YAlGe in Cmcm
functional: r²SCAN
plasma energy: 4.2 eV
root mean square Fermi speed: 0.70 ×10⁶ m/s
states of both spins at Fermi level: 0.28 per eV per atom
electron phonon coupling lambda: 0.29
transport electron phonon coupling: 0.30
phonon energy below which half of the transport coupling lies: 20 meV

YNi₆Si₄ in P6̄m2
functional: r²SCAN
plasma energy (a): 3.1 eV
plasma energy (c): 4.2 eV

La₂Cu₂In in P4/mbm
functional: r²SCAN
plasma energy (a): 3.0 eV
plasma energy (c): 4.0 eV

Y₄SiSe₂S in P2/m
functional: r²SCAN
plasma energy: 4.1 eV
root mean square Fermi speed: 0.69 ×10⁶ m/s
states of both spins at Fermi level: 0.33 per eV per atom
electron phonon coupling lambda: 0.30
transport electron phonon coupling: 0.36
phonon energy below which half of the transport coupling lies: 16 meV

Ti₄WIr₃ in I4/mmm
functional: PBEsol + SOC
plasma energy (a): 3.9 eV
plasma energy (c): 2.5 eV

AlB2-type NbB₂ in P6/mmm
functional: r²SCAN
plasma energy (a): 8.5 eV
plasma energy (c): 8.9 eV

ordered Ta₀.₅Nb₀.₅Mn in P4/mmm
functional: PBEsol + SOC
plasma energy (a): 4.5 eV
plasma energy (c): 4.5 eV

HfZr₂B₆ in P6/mmm
functional: r²SCAN
plasma energy: 4.6 eV
root mean square Fermi speed: 0.96 ×10⁶ m/s
coupling weighted logarithmic mean phonon energy: 43 meV
coupling weighted root mean square phonon energy: 56 meV
lambda times mean square phonon energy: 410 meV²
phonon energy below which half of lambda lies: 33 meV

Ti2CdC in P63/mmc
functional: r²SCAN
plasma energy: 4.2 eV
root mean square Fermi speed: 0.48 ×10⁶ m/s
coupling weighted logarithmic mean phonon energy: 24 meV
coupling weighted root mean square phonon energy: 37 meV
lambda times mean square phonon energy: 320 meV²
phonon energy below which half of lambda lies: 28 meV

Sc₅Si₃ in P6₃/mcm
functional: r²SCAN
plasma energy: 1.8 eV
root mean square Fermi speed: 0.20 ×10⁶ m/s
coupling weighted logarithmic mean phonon energy: 20 meV
coupling weighted root mean square phonon energy: 26 meV
lambda times mean square phonon energy: 190 meV²
phonon energy below which half of lambda lies: 22 meV

CaMgAu₅ in I4̄m2
functional: PBEsol + SOC
plasma energy: 4.6 eV
root mean square Fermi speed: 0.66 ×10⁶ m/s
states of both spins at Fermi level: 0.35 per eV per atom
electron phonon coupling lambda: 0.32
transport electron phonon coupling: 0.32
phonon energy below which half of the transport coupling lies: 8.4 meV

Hf₅MnZn₄ in P4/mmm
functional: PBEsol + SOC
plasma energy (a): 2.5 eV
plasma energy (c): 1.0 eV

Ru₂Al₃ in I4/mmm
functional: r²SCAN
plasma energy: 4.4 eV
root mean square Fermi speed: 0.66 ×10⁶ m/s
coupling weighted logarithmic mean phonon energy: 25 meV
coupling weighted root mean square phonon energy: 30 meV
lambda times mean square phonon energy: 150 meV²
phonon energy below which half of lambda lies: 23 meV

Sr₂ScPd₇P₃ in I4̄m2
functional: r²SCAN
plasma energy: 3.1 eV
root mean square Fermi speed: 0.43 ×10⁶ m/s
coupling weighted logarithmic mean phonon energy: 15 meV
coupling weighted root mean square phonon energy: 20 meV
lambda times mean square phonon energy: 120 meV²
phonon energy below which half of lambda lies: 14 meV

NiTa₃S₆ in P6₃22
functional: GGA-PBEsol
plasma energy (carriers by spin, each): 1.4 eV
states at Fermi level (carriers by spin, each): 0.19 per eV per atom
electron phonon coupling lambda (carriers by spin, each): 0.37
transport electron phonon coupling (carriers by spin, each): 0.41

ZrTi₄N₆ in Cmcm
functional: GGA-PBEsol
plasma energy: 3.2 eV
root mean square Fermi speed: 0.33 ×10⁶ m/s
states of both spins at Fermi level: 0.36 per eV per atom
electron phonon coupling lambda: 0.79
transport electron phonon coupling: 0.87
phonon energy below which half of the transport coupling lies: 34 meV